First-principles data

PET-MAD, on structures that it relaxed and DFT didn't gives ThRhSn(11-21) surface [P-62m, hexagonal] (remark: on the RhSn side of (11−21), nearest to Rh and Sn) a dissociative adsorption energy of N2 with fragments on neighboring sites, relaxed and evaluated with a machine-learned potential of -1.11 eV.
PET-MAD, on structures that it relaxed and DFT didn't predicts that Nb2TcRhAs2(210) surface [P21/m, monoclinic] (remark: on (210), nearest to Nb) has a dissociative adsorption energy of N2 with fragments on neighboring sites, relaxed and evaluated with a machine-learned potential of -1.70 eV.